Calculated properties

gaseous WHCl2 (name: dichlorohydridotungsten) was studied in ωB97X-D3(BJ), where its W-H distance equals 1.718 Å, its W-Cl distance (center to ligand) equals 2.253 Å, its Cl-W-Cl angle equals 128 degrees and its Cl-W-H angle equals 116 degrees. Within ωB97X-D3(BJ), the gas-phase insertion WH2Cp2 + SiH2 → WH(SiH3)Cp2 is found to have a W-H distance (broken bond, in the product) of 3.44 Å, a W-H Mayer bond order (broken bond, in the product) of 0.00, a W-Si distance (new bond in the product) of 2.52 Å, a W-Si Mayer bond order (new bond in the product) of 0.95, a Si-H distance (new bond in the product) of 1.50 Å and a Si-H Mayer bond order (new bond in the product) of 0.93. the transition state of the gas-phase ligand exchange WH2Cp2 + Zn(C2H5)2 → WH(C2H5)Cp2 + ZnH(C2H5) (on the S = 0 spin surface) was studied in ωB97X-D3(BJ), where its W-H distance (breaking bond) equals 1.77 Å, its W-H Mayer bond order (breaking bond) equals 0.64, its Zn-C distance (breaking bond) equals 2.02 Å, its Zn-C Mayer bond order (breaking bond) equals 0.80, its W-C distance (forming bond) equals 2.90 Å and its W-C Mayer bond order (forming bond) equals 0.20.